{"compound": "amorphous Ga-Zn oxide (Ga:Zn = 2:1)", "system": "Ga atom (bonded to 4 O; 3.17 Å from the defect) at an O vacancy holding one H (charge +1; as H on metal; the missing O was bonded to 2 Ga and 1 Zn; nearest metals Ga at 1.7 Å, Zn at 3.0 Å, Ga at 3.0 Å, Ga at 3.2 Å and Ga at 3.5 Å)", "method": "r2SCAN", "remark": "not checked against measurements; a learned potential made the glass; includes a lasting rearrangement of the glass; without the cell's charged background, about 0.2 eV higher per unit of positive charge; with the core hole its sign may differ", "initial-state chemical shift of the Ga 1s binding energy from its mean in the defect-free film [eV]": -0.14, "initial-state Ga 1s core-level binding energy shift relative to the same atom in the defect-free structure [eV]": 0.17}
{"compound": "a-InGaO (In:Ga = 1:5)", "system": "Ga atom (bonded to 4 O; 3.70 Å from the defect) at an O vacancy (charge +2; the missing O was bonded to 1 In and 2 Ga; nearest metals Ga at 2.1 Å, In at 2.3 Å, Ga at 3.1 Å, Ga at 3.5 Å and In at 3.6 Å)", "method": "r2SCAN", "remark": "not checked against measurements; a learned potential made the glass; without the cell's charged background, about 0.2 eV higher per unit of positive charge; with the core hole its sign may differ", "initial-state chemical shift of the Ga 1s binding energy from its mean in the defect-free film [eV]": -0.15, "initial-state Ga 1s core-level binding energy shift relative to the same atom in the defect-free structure [eV]": 0.10}
{"compound": "amorphous Ga-Zn oxide (Ga:Zn = 1:1)", "system": "Ga atom (bonded to 4 O; 3.13 Å from the defect) at an O vacancy holding two H (charge 0; as two H on metals; the missing O was bonded to 2 Ga and 1 Zn; nearest metals Ga at 1.7 Å, Ga at 2.0 Å, Zn at 2.4 Å, Zn at 3.0 Å and Zn at 3.3 Å)", "method": "r2SCAN", "remark": "not checked against measurements; a learned potential made the glass; with the core hole its sign may differ", "initial-state chemical shift of the Ga 1s binding energy from its mean in the defect-free film [eV]": 0.03, "initial-state Ga 1s core-level binding energy shift relative to the same atom in the defect-free structure [eV]": 0.31}
{"compound": "a-InGaO (In:Ga = 1:2)", "system": "Ga atom (bonded to 5 O; 3.41 Å from the defect) at an O vacancy holding one H (charge -1; as H on metal; the missing O was bonded to 3 Ga; nearest metals Ga at 1.6 Å, In at 2.2 Å, Ga at 2.3 Å, Ga at 2.9 Å and Ga at 3.4 Å)", "method": "r2SCAN", "remark": "not checked against measurements; a learned potential made the glass; metals trap two of the electrons, and in HSE06 such forms are almost never as stable as charge +1; without the cell's charged background, about 0.2 eV higher per unit of positive charge; with the core hole its sign may differ", "initial-state chemical shift of the Ga 1s binding energy from its mean in the defect-free film [eV]": 0.02, "initial-state Ga 1s core-level binding energy shift relative to the same atom in the defect-free structure [eV]": -0.05}